DFT results

ωB97M-V//r²SCAN+rVV10 gives the reaction Si-H* + Hf(NEtMe)4 → Si-NEtMe* + HfH(NEtMe)3 (Hf(NEtMe)4 = tetrakis(ethylmethylamido)hafnium) on (101) surface of α-cristobalite SiO₂ with 4.9 Si–H bonds per nm² (surface cell area 1.63 nm²) (remark: not checked against measurements) a ΔE_r for forming the adsorbed products from the non-interacting reactants of -0.42 eV, a reaction energy including product desorption, relative to the separated reactants of 0.04 eV and a desorption energy of the gaseous by-product of 0.46 eV.
optB88-vdW//r²SCAN+rVV10 gives the reaction [C3H2N2]H* + Hf(NMe2)4 → [C3H2N2]Hf(NMe2)3* + HNMe2 (Hf(NMe2)4 = tetrakis(dimethylamido)hafnium) at a full inhibitor layer of imidazole (bound by imidazole → C3H3N2* + ½ H2; 6.1 per nm²) on clean W(110) (surface cell area 1.48 nm²) (remark: not checked against measurements) a transition-state energy relative to the separated reactants of 0.53 eV, an energy barrier with respect to the adsorbed state of 1.39 eV, a ΔE_r for forming the adsorbed products from the non-interacting reactants of 0.53 eV and a reaction energy including product desorption, relative to the separated reactants of 0.36 eV.